Formula; System; Functional; Calculated smallest direct gap [eV]
antimony(III) telluride; freestanding sheet; r2SCAN+D3(BJ); 1.075